First-principles data

| Compound | System | Functional | Remark | log10 of the first-order rate constant for desorption of the gaseous product in s⁻¹ at 250 °C | log10 γ (γ = reaction probability per collision) at 250 °C |
|---|---|---|---|---|---|
| methylated amorphous SiO2 (a model of SiOCH), with 2.8 Si-CH3 and 1.4 OH per nm² | reaction O-H* + Ru(EtCp)2 → O-Ru(EtCp)* + EtCpH (Ru(EtCp)2 = bis(ethylcyclopentadienyl)ruthenium) at a full inhibitor layer of tris(dimethylamino)(methyl)silane (bound by SiMe(NMe2)3 + H* → SiC5H15N2* + C2H7N; 0.7 per nm²), 1.45 nm² cell, gas at 10 Pa | transition-state theory on r2SCAN+rVV10 | not checked against measurements; one patch of a glass that a learned potential made; the slab may have a lower form; with estimated vibrations | 5.8 | -23.7 |